Relaxed structures from a DFT study of pyridine adsorbed on bare InAs(110)

They can include metastable forms and reference structures, such as a clean host or a free molecule. Learned potentials proposed many of the starting structures, and made any amorphous part.

A slab (As30C5H5In30N), relaxed in r2SCAN+rVV10 with the first 24 atoms held:
71
Lattice="12.9027 0 0 0 12.1648 0 0 0 30" pbc="T T F"
As 2.15 1.718 5.001
As 6.451 1.719 5
As 10.752 1.718 5.001
As 2.151 7.801 5
As 6.451 7.801 5
As 10.752 7.801 5
In 0 0.429 5.724
In 4.301 0.43 5.723
In 8.601 0.43 5.723
In 0 6.512 5.723
In 4.301 6.512 5.723
In 8.602 6.512 5.723
In 2.15 3.001 7.326
In 6.451 3 7.326
In 10.753 3.001 7.326
In 2.151 9.083 7.326
In 6.451 9.083 7.326
In 10.752 9.083 7.326
As 0 4.536 7.421
As 4.301 4.535 7.42
As 8.602 4.535 7.42
As 0 10.617 7.421
As 4.301 10.618 7.421
As 8.602 10.618 7.421
As 2.153 1.544 9.56
As 6.45 1.543 9.559
As 10.753 1.54 9.558
In 0.002 6.086 9.558
In 4.302 6.079 9.562
In 8.602 6.087 9.557
As 2.154 7.634 9.565
As 6.45 7.635 9.565
As 10.753 7.636 9.564
In 0.004 12.158 9.567
In 4.301 12.154 9.575
In 8.598 12.158 9.566
As 0.012 4.523 11.683
As 4.302 4.521 11.698
As 8.595 4.527 11.683
As 0.008 10.62 11.72
As 8.596 10.62 11.72
As 4.302 10.655 11.732
In 2.16 2.976 11.806
In 6.447 2.981 11.8
In 10.754 3.013 11.777
In 2.175 9.098 11.793
In 6.428 9.099 11.794
In 10.753 9.096 11.794
In 0.002 0.458 13.39
In 8.608 0.461 13.385
In 4.301 6.495 13.388
In 8.611 6.498 13.372
In 12.89 6.495 13.37
In 4.31 0.317 13.627
As 2.145 1.731 14.13
As 6.469 1.739 14.124
As 10.756 1.741 14.11
As 2.14 7.771 14.103
As 6.458 7.776 14.107
As 10.752 7.791 14.114
H 2.274 10.984 15.53
N 4.33 11.116 15.505
H 6.388 11.128 15.591
C 3.184 10.661 16.024
C 5.489 10.74 16.058
C 3.154 9.83 17.13
C 5.544 9.911 17.165
H 2.204 9.478 17.507
H 6.505 9.625 17.571
C 4.355 9.453 17.713
H 4.365 8.799 18.577

A slab (As30C5H5In30N), relaxed in r2SCAN+rVV10 with the first 24 atoms held:
71
Lattice="12.9027 0 0 0 12.1648 0 0 0 30" pbc="T T F"
As 2.15 1.718 5.001
As 6.451 1.719 5
As 10.752 1.718 5.001
As 2.151 7.801 5
As 6.451 7.801 5
As 10.752 7.801 5
In 0 0.429 5.724
In 4.301 0.43 5.723
In 8.601 0.43 5.723
In 0 6.512 5.723
In 4.301 6.512 5.723
In 8.602 6.512 5.723
In 2.15 3.001 7.326
In 6.451 3 7.326
In 10.753 3.001 7.326
In 2.151 9.083 7.326
In 6.451 9.083 7.326
In 10.752 9.083 7.326
As 0 4.536 7.421
As 4.301 4.535 7.42
As 8.602 4.535 7.42
As 0 10.617 7.421
As 4.301 10.618 7.421
As 8.602 10.618 7.421
As 2.153 1.543 9.561
As 6.45 1.542 9.558
As 10.753 1.539 9.558
In 0.004 6.086 9.558
In 4.303 6.079 9.562
In 8.604 6.088 9.556
As 2.155 7.635 9.565
As 6.452 7.634 9.566
As 10.756 7.636 9.564
In 0.005 12.157 9.567
In 4.3 12.153 9.576
In 8.599 12.157 9.566
As 0.015 4.519 11.682
As 4.303 4.521 11.697
As 8.597 4.529 11.683
As 0.009 10.619 11.72
As 8.597 10.619 11.719
As 4.303 10.655 11.733
In 2.164 2.973 11.809
In 6.45 2.984 11.795
In 10.756 3.013 11.776
In 2.175 9.098 11.793
In 6.428 9.099 11.794
In 10.754 9.096 11.795
In 0.009 0.456 13.392
In 8.616 0.462 13.383
In 4.302 6.494 13.388
In 8.607 6.5 13.375
In 12.887 6.491 13.369
In 4.322 0.32 13.628
As 2.152 1.726 14.134
As 6.478 1.746 14.12
As 10.763 1.741 14.11
As 2.138 7.765 14.101
As 6.455 7.778 14.11
As 10.752 7.79 14.115
H 2.324 10.902 15.502
N 4.373 11.117 15.506
H 6.426 11.217 15.625
C 3.239 10.614 16.007
C 5.538 10.789 16.077
C 3.228 9.775 17.108
C 5.611 9.96 17.181
H 2.288 9.382 17.468
H 6.576 9.714 17.603
C 4.434 9.447 17.709
H 4.458 8.79 18.57

A slab (As30C5H5In30N), relaxed in r2SCAN+rVV10 with the first 24 atoms held:
71
Lattice="12.9027 0 0 0 12.1648 0 0 0 30" pbc="T T F"
As 2.15 1.718 5.001
As 6.451 1.719 5
As 10.752 1.718 5.001
As 2.151 7.801 5
As 6.451 7.801 5
As 10.752 7.801 5
In 0 0.429 5.724
In 4.301 0.43 5.723
In 8.601 0.43 5.723
In 0 6.512 5.723
In 4.301 6.512 5.723
In 8.602 6.512 5.723
In 2.15 3.001 7.326
In 6.451 3 7.326
In 10.753 3.001 7.326
In 2.151 9.083 7.326
In 6.451 9.083 7.326
In 10.752 9.083 7.326
As 0 4.536 7.421
As 4.301 4.535 7.42
As 8.602 4.535 7.42
As 0 10.617 7.421
As 4.301 10.618 7.421
As 8.602 10.618 7.421
In 0.005 0.003 9.558
In 8.605 0.006 9.557
As 2.155 1.553 9.565
As 6.452 1.552 9.566
As 10.757 1.554 9.564
In 0.005 6.076 9.567
In 4.3 6.07 9.576
In 8.599 6.074 9.565
As 2.154 7.626 9.561
As 6.449 7.623 9.557
As 10.752 7.622 9.558
In 4.303 12.162 9.562
As 0.009 4.537 11.72
As 8.597 4.537 11.719
As 4.303 4.573 11.734
As 0.016 10.602 11.682
As 4.303 10.604 11.697
As 8.597 10.613 11.684
In 2.175 3.016 11.794
In 6.428 3.017 11.795
In 10.754 3.014 11.795
In 2.164 9.055 11.81
In 6.45 9.068 11.793
In 10.756 9.096 11.776
In 4.302 0.412 13.388
In 8.607 0.418 13.375
In 12.887 0.408 13.369
In 0.01 6.538 13.393
In 8.617 6.545 13.381
In 4.324 6.403 13.629
As 2.138 1.683 14.101
As 6.455 1.697 14.11
As 10.751 1.708 14.115
As 2.153 7.808 14.135
As 6.479 7.831 14.118
As 10.764 7.823 14.11
H 2.337 4.801 15.505
N 4.384 5.039 15.51
H 6.435 5.162 15.631
C 3.255 4.524 16.011
C 5.552 4.725 16.082
C 3.252 3.688 17.113
C 5.633 3.898 17.188
H 2.316 3.284 17.474
H 6.6 3.665 17.612
C 4.462 3.374 17.716
H 4.492 2.719 18.578

A slab (As30C5H5In30N), relaxed in r2SCAN+rVV10 with the first 24 atoms held:
71
Lattice="12.9027 0 0 0 12.1648 0 0 0 30" pbc="T T F"
As 2.15 1.718 5.001
As 6.451 1.719 5
As 10.752 1.718 5.001
As 2.151 7.801 5
As 6.451 7.801 5
As 10.752 7.801 5
In 0 0.429 5.724
In 4.301 0.43 5.723
In 8.601 0.43 5.723
In 0 6.512 5.723
In 4.301 6.512 5.723
In 8.602 6.512 5.723
In 2.15 3.001 7.326
In 6.451 3 7.326
In 10.753 3.001 7.326
In 2.151 9.083 7.326
In 6.451 9.083 7.326
In 10.752 9.083 7.326
As 0 4.536 7.421
As 4.301 4.535 7.42
As 8.602 4.535 7.42
As 0 10.617 7.421
As 4.301 10.618 7.421
As 8.602 10.618 7.421
As 2.155 1.544 9.561
As 6.451 1.542 9.558
As 10.755 1.539 9.558
In 0.006 6.085 9.559
In 4.303 6.079 9.562
In 8.606 6.088 9.556
As 2.156 7.635 9.565
As 6.453 7.634 9.565
As 10.757 7.636 9.564
In 0.006 12.158 9.566
In 4.302 12.154 9.576
In 8.601 12.158 9.566
As 0.018 4.522 11.685
As 4.304 4.521 11.697
As 8.6 4.528 11.681
As 0.011 10.619 11.719
As 8.599 10.62 11.72
As 4.306 10.655 11.733
In 2.165 2.973 11.809
In 6.451 2.985 11.794
In 10.76 3.014 11.776
In 2.178 9.099 11.794
In 6.431 9.099 11.793
In 10.756 9.096 11.795
In 0.01 0.454 13.392
In 8.617 0.465 13.382
In 4.304 6.495 13.388
In 8.613 6.497 13.372
In 12.893 6.494 13.372
In 4.323 0.319 13.628
As 2.154 1.725 14.135
As 6.479 1.747 14.119
As 10.766 1.741 14.11
As 2.143 7.771 14.105
As 6.461 7.775 14.107
As 10.754 7.791 14.115
N 4.385 11.117 15.507
H 2.332 10.948 15.561
H 6.443 11.171 15.568
C 3.255 10.642 16.041
C 5.558 10.765 16.046
C 3.256 9.809 17.147
C 5.643 9.938 17.152
H 2.317 9.441 17.538
H 6.614 9.67 17.546
C 4.471 9.456 17.716
H 4.504 8.803 18.579

A slab (As30C5H5In30N), relaxed in r2SCAN+rVV10 with the first 24 atoms held:
71
Lattice="12.9027 0 0 0 12.1648 0 0 0 30" pbc="T T F"
As 2.15 1.718 5.001
As 6.451 1.719 5
As 10.752 1.718 5.001
As 2.151 7.801 5
As 6.451 7.801 5
As 10.752 7.801 5
In 0 0.429 5.724
In 4.301 0.43 5.723
In 8.601 0.43 5.723
In 0 6.512 5.723
In 4.301 6.512 5.723
In 8.602 6.512 5.723
In 2.15 3.001 7.326
In 6.451 3 7.326
In 10.753 3.001 7.326
In 2.151 9.083 7.326
In 6.451 9.083 7.326
In 10.752 9.083 7.326
As 0 4.536 7.421
As 4.301 4.535 7.42
As 8.602 4.535 7.42
As 0 10.617 7.421
As 4.301 10.618 7.421
As 8.602 10.618 7.421
In 8.609 0.015 9.549
As 6.45 7.609 9.539
In 0 0.004 9.564
In 4.292 0.013 9.55
As 2.146 1.565 9.57
As 6.449 1.556 9.565
As 10.756 1.565 9.57
In 0 6.068 9.569
In 4.299 6.061 9.583
In 8.602 6.063 9.579
As 2.149 7.616 9.559
As 10.753 7.615 9.557
As 12.901 4.535 11.725
In 6.458 9.089 11.738
As 4.29 10.595 11.656
As 8.62 10.597 11.655
As 12.9 10.615 11.699
In 2.161 3.014 11.815
In 6.45 2.997 11.811
In 10.737 3.016 11.812
As 4.311 4.556 11.764
As 8.587 4.554 11.75
In 2.141 9.071 11.788
In 10.762 9.063 11.789
In 0.002 0.425 13.396
In 4.274 0.378 13.365
In 8.62 0.378 13.364
In 12.9 6.522 13.411
In 8.56 6.507 13.501
In 4.311 6.552 13.467
As 6.447 1.616 14.083
As 2.158 1.699 14.126
As 10.741 1.695 14.122
As 2.134 7.827 14.135
As 10.749 7.811 14.125
As 6.442 7.912 14.084
H 8.436 3.682 15.404
H 5.984 3.946 15.629
C 8.028 4.542 15.925
C 6.648 4.689 16.061
H 9.933 5.409 16.45
C 8.855 5.497 16.513
N 6.072 5.702 16.706
C 8.265 6.557 17.192
C 6.879 6.617 17.254
H 8.868 7.327 17.656
H 6.388 7.439 17.765
